First-principles data

Within HSE06, Sr2Zn2As3 (C2/m) (-3.6% biaxial strain in the (001) plane, other dimensions held) is found to have a calculated energy gap of 0.62 eV.